Computed values

[DFT-PBEsol] rhombohedral Al1 N3 Sc2 in R3, No. 146, in the Ga₂AlN₃ lattice: average nearest-neighbor distance = 1.880 Å, avg. NN distance at the Sc site (4 neighbors) = 1.982 Å